Relaxed structures from a DFT study of a free-standing 1.19 nm thick (101) film of MoSi2 (I4/mmm); 12 atomic layers, both faces Si-terminated and cut 0.99 Å above the next Mo layer, with 7.4 Cl atoms/nm² adsorbed in an ordered layer on the top face

They can include metastable forms, forms that only their symmetry keeps from distorting, and reference structures, such as a clean host or a free molecule. Many lattices were held, and may come from another functional.

A film (1 Cl, 4 Mo and 8 Si atoms), relaxed in PBEsol:
13
Lattice="3.2033 0 0 1.6017 4.2253 0 0 0 25.9" pbc="T T F"
Si 3.213 1.212 7.683
Mo 3.212 3.674 8.588
Si 1.611 1.91 9.476
Si 3.212 0.085 10.452
Mo 3.212 2.51 11.495
Si 1.609 0.713 12.439
Si 1.609 3.113 13.419
Mo 3.21 1.313 14.425
Si 3.212 3.74 15.424
Si 1.602 1.895 16.335
Mo 3.213 0.105 17.351
Si 3.22 2.524 18.117
Cl 1.457 3.294 19.765

A film (1 Cl, 4 Mo and 8 Si atoms), relaxed in PBEsol:
13
Lattice="3.2033 0 0 1.6017 4.2253 0 0 0 25.9" pbc="T T F"
Si 3.201 1.054 7.672
Mo 3.201 3.515 8.577
Si 1.599 1.751 9.464
Si 1.599 4.15 10.439
Mo 3.201 2.348 11.482
Si 1.599 0.551 12.425
Si 1.6 2.951 13.404
Mo 3.201 1.151 14.41
Si 3.202 3.578 15.408
Si 1.599 1.733 16.319
Mo 1.6 4.168 17.336
Si 3.203 2.359 18.101
Cl 1.582 3.114 19.745

A film (1 Cl, 4 Mo and 8 Si atoms), relaxed in PBEsol:
13
Lattice="3.2033 0 0 1.6017 4.2253 0 0 0 25.9" pbc="T T F"
Si 3.224 1.152 7.686
Mo 3.225 3.616 8.591
Si 1.623 1.852 9.479
Si 0.023 0.028 10.455
Mo 3.226 2.454 11.497
Si 1.626 0.657 12.441
Si 1.625 3.058 13.42
Mo 3.228 1.259 14.426
Si 3.227 3.686 15.425
Si 1.636 1.842 16.336
Mo 0.023 0.052 17.351
Si 3.22 2.473 18.116
Cl 1.812 3.254 19.766

A film (1 Cl, 4 Mo and 8 Si atoms), relaxed in PBEsol:
13
Lattice="3.2033 0 0 1.6017 4.2253 0 0 0 25.9" pbc="T T F"
Si 3.312 1.099 7.635
Mo 3.312 3.562 8.54
Si 1.711 1.798 9.427
Si 1.711 4.199 10.402
Mo 3.312 2.399 11.445
Si 1.711 0.604 12.389
Si 1.711 3.001 13.363
Mo 3.312 1.206 14.378
Si 3.312 3.649 15.358
Si 1.711 1.834 16.293
Mo 0.109 0.063 17.284
Si 3.312 2.595 18.061
Cl 3.312 1.134 19.622

A film (1 Cl, 4 Mo and 8 Si atoms), relaxed in r2SCAN:
13
Lattice="3.2033 0 0 1.6017 4.2253 0 0 0 25.9" pbc="T T F"
Si 3.312 1.11 7.613
Mo 3.312 3.569 8.519
Si 1.711 1.803 9.407
Si 1.711 4.203 10.389
Mo 3.312 2.399 11.435
Si 1.711 0.601 12.385
Si 1.711 2.996 13.361
Mo 3.312 1.2 14.38
Si 3.312 3.638 15.368
Si 1.711 1.824 16.306
Mo 0.109 0.048 17.294
Si 3.312 2.577 18.07
Cl 3.312 1.176 19.671
